r2SCAN+rVV10 run on fluorinated monoclinic HfO2(-111), with 18.3 F per nm², reaction Hf* + THF(g) → Hf(THF)* at a top Hf atom (originally bonded to 6 F; already out on the surface, 6.3 Å from its lattice site), in a rebuilt form of the surface, 1.31 nm² cell (remark: not checked against measurements; a state may be metastable; the surface has many rebuilt forms, and lower ones may exist; the surface is metastable, as it has a lower form) finished: ΔE_rxn for the ligand-uptake step = -1.75 eV
HSE06-D3(BJ)//r2SCAN+rVV10 run on a-GaF3, reaction Ga(HCOO)2* + F* + HCOOH(g) → Ga(HCOO)3* + HF(g) at a top Ga atom (originally bonded to 5 F), lateral cell area of 1.39 nm² (remark: not checked against measurements; one site of one small amorphous model) finished: ΔE_rxn for the ligand-uptake step = 0.05 eV
ωB97M-V//r2SCAN+rVV10 run on bare α-Al2O3(0001), reaction Al(SCH3)2* + CH3SH(g) → Al(SCH3)3* + H* (on O) at a top Al atom (originally bonded to 3 O), 1.37 nm² cell (remark: not checked against measurements) finished: ΔE_rxn for the ligand-uptake step = -2.63 eV
ωB97M-V//r2SCAN+rVV10 run on a-ZrF4, reaction Zr(acac)2* + F* + Hacac(g) → Zr(acac)3* + HF(g) at a top Zr atom (originally bonded to 6 F), lateral cell area of 1.39 nm² (remark: not checked against measurements; a state may be metastable; crowded by its periodic images; one site of one small amorphous model) finished: ΔE_rxn for the ligand-uptake step = 0.60 eV